With MACE-MPA-0+D3(BJ) (machine-learned potential), we obtain for ScHOSe (P21/m) a formation energy per atom of -2.01 eV/atom. With RPA@r2SCAN, we obtain for RbNaS (P-6m2) a formation energy per atom of -1.25 eV/atom. With r2SCAN meta-GGA, we obtain for MgAg2SiTe4 (I-42m) a formation energy per atom of -0.33 eV/atom. With DFT (PBEsol), we obtain for MgHgGe2As3P (P1) a formation energy per atom of -0.11 eV/atom. Calculations on Sn1 V2 (I4/mmm) with r2SCAN+D3(BJ) yield a formation energy per atom of -0.11 eV/atom. With DFT (PBEsol), we obtain for Hf1 In3 Zr2 (P4/mmm) a formation energy per atom of -0.34 eV/atom. With PET-MAD-S 1.6 (machine-learned potential), we obtain for Br6 Mg2 Sr1 (P-62m) a formation energy per atom of -1.80 eV/atom. With r2SCAN meta-GGA, we obtain for C2 Co1 La1 (Amm2) a formation energy per atom of -0.37 eV/atom.